Computed values

With DD-PBE0 on HSE06 geometries, we obtain for P_O in c-In2O3 (charge +2, spin 1/2, about C1 symmetry, nucleus: In with 4 O at 2.07 to 2.17 Å and 1 P at 2.36 Å, 2.36 Å from the atom with the most spin) (remark: this charge is never the stable one) a C_Q(¹¹⁵In) of -175 MHz and a Voronoi spin population of the atom of 0.005 electrons.